Computed values

With r2SCAN, we obtain for Eu₂RuRh₄B₄ (No. 69) a site-resolved magnetic moment (Eu) of 6.65 Bohr magnetons and a site-resolved magnetic moment (Ru) of -0.13 Bohr magnetons.
With r2SCAN+U+rVV10, we obtain for Ag5NiCl12 (C2/m) a site-resolved magnetic moment (Ni) of 1.67 Bohr magnetons.
With r2SCAN, we obtain for MnNi₁₂Sb₃ (No. 123) a site-resolved magnetic moment (Mn) of 3.66 Bohr magnetons.
With r2SCAN+U, we obtain for Na₂PbNpBr₈ (No. 10) a site-resolved magnetic moment (Np) of 3.00 Bohr magnetons.
Calculations on MnTi₂S₆ (No. 164) with r2SCAN+rVV10 yield a site-resolved magnetic moment (Mn) of 3.04 Bohr magnetons.
Calculations on Li₂TlMnCl₆ (No. 2) with r2SCAN+U+rVV10 yield a site-resolved magnetic moment (Mn) of 3.81 Bohr magnetons.
Calculations on Na₂Cu₂MnSe₄ (No. 12) with r2SCAN yield a site-resolved magnetic moment (Cu) of -0.08 Bohr magnetons and a site-resolved magnetic moment (Mn) of 4.01 Bohr magnetons.
Calculations on Ag₂NiFeF₇ (No. 74) with r2SCAN+U yield a site-resolved magnetic moment (Ni) of -1.73 Bohr magnetons and a site-resolved magnetic moment (Fe) of 4.06 Bohr magnetons.
Calculations on CsIn2PuCl6 (C2) with r2SCAN+U yield a site-resolved magnetic moment (Pu) of 4.71 Bohr magnetons.
With r2SCAN, we obtain for ZrMoFe4 (F-43m) a site-resolved magnetic moment (Zr) of -0.32 Bohr magnetons, a site-resolved magnetic moment (Mo) of 0.40 Bohr magnetons and a site-resolved magnetic moment (Fe) of 2.61 Bohr magnetons.
With r2SCAN, we obtain for Gd₃Rh₂Cd₃ (No. 189) a site-resolved magnetic moment (Gd) of 7.14 Bohr magnetons, a site-resolved magnetic moment (Rh) of -0.08 Bohr magnetons and a site-resolved magnetic moment (Cd) of 0.04 Bohr magnetons.
With r2SCAN+rVV10, we obtain for NaLi₂NpI₆ (No. 146) a site-resolved magnetic moment (Np) of 3.84 Bohr magnetons.